Task: estimate the r2SCAN result for Sc4SiPSe2 (P2/m).
Answer: calculated band gap 0.0 eV

Q: What does r2SCAN give for TaCrB2 (Amm2)?
A: The calculated band gap is 0.0 eV.

Task: estimate the HSE06 result for KTb(C2O4)(SO4)·H2O (P21/c) (remark: 4f levels left out).
Answer: calculated band gap 5.1 eV

Q: What does HSE06 give for Ba6Pd5O15 (C2)?
A: The calculated band gap is 2.7 eV.

Task: estimate the HSE06 result for SrNi2(PO4)2 (P-1).
Answer: calculated band gap 5.0 eV

Q: What does r2SCAN give for YCuAg (P21/c)?
A: The calculated band gap is 0.0 eV.

Q: What does HSE06 give for CrRuIrGa (F-43m)?
A: The calculated band gap is 0.4 eV.

Q: What does r2SCAN give for PuRhHg (Cmcm)?
A: The calculated band gap is 0.0 eV.

Q: What does r2SCAN+rVV10 give for TlAc3Se2 (Immm)?
A: The calculated band gap is 0.0 eV.

Q: What does r2SCAN+rVV10 give for RbNa2I3 (Immm)?
A: The calculated band gap is 4.0 eV.

Q: What does HSE06 give for CdIr2O6 (P-31m)?
A: The calculated band gap is 1.3 eV.

Q: What does HSE06 give for Sr2Np2O7 (P21/m)?
A: The calculated band gap is 3.0 eV.

Q: What does HSE06 give for Cu3Ni3Se8 (R-3m)?
A: The calculated band gap is 0.0 eV.

Task: estimate the HSE06 result for HfSnSe3 (Pnma).
Answer: calculated band gap 1.3 eV

Q: What does HSE06 give for CoUI6 (P-1)?
A: The calculated band gap is 2.5 eV.

Task: estimate the r2SCAN+rVV10 result for chromium(II) hydrazinium sulfate (Cr(N2H5)2(SO4)2) (P-1).
Answer: calculated band gap 1.9 eV

Q: What does HSE06 give for Sr2MoO5 (C2/m)?
A: The calculated band gap is 3.7 eV.

Q: What does HSE06 give for CoPd4Au (Pmmm)?
A: The calculated band gap is 0.0 eV.

Q: What does HSE06 give for Y7PdBr12 (R-3)?
A: The calculated band gap is 0.5 eV.

Q: What does r2SCAN+U give for CeTiO3Cl (C2/m)?
A: The calculated band gap is 1.0 eV.

Q: What does r2SCAN give for Nb2WFe (P4/mmm)?
A: The calculated band gap is 0.0 eV.

Q: What does HSE06 give for SrMg3SiN4 (I41/a)?
A: The calculated band gap is 3.8 eV.
As measured, it has a band gap of 3.9 eV.

Task: estimate the HSE06 result for Co2Zn (P-3m1).
Answer: calculated band gap 0.0 eV

Task: estimate the HSE06 result for K4(O2)Br3 (C2/c).
Answer: calculated band gap 2.8 eV

Task: estimate the HSE06 result for LiAlP4O12 (Pbcn).
Answer: calculated band gap 7.9 eV

Q: What does GW (G0W0@r2SCAN) give for Sc2S3 (Fddd)?
A: The calculated band gap is 2.5 eV.
In the lab, it shows a band gap of 2.8 eV.

Task: estimate the HSE06 result for rock-salt yttrium antimonide (Fm-3m).
Answer: calculated band gap 0.0 eV

Q: What does r2SCAN give for Ba5Gd8Zn4O21 (I4/m)?
A: The calculated band gap is 3.6 eV.

Q: What does HSE06 give for SrEuAg2Te2F2 (P4mm)?
A: The calculated band gap is 2.0 eV.

Q: What does HSE06 give for pentasodium aluminate (Na5AlO4) (Pmmn)?
A: The calculated band gap is 4.1 eV.

Q: What does HSE06 give for LuCu2O4 (I41/a)?
A: The calculated band gap is 1.8 eV.

Q: What does HSE06 give for HgCr5Se8 (C2/m)?
A: The calculated band gap is 0.0 eV.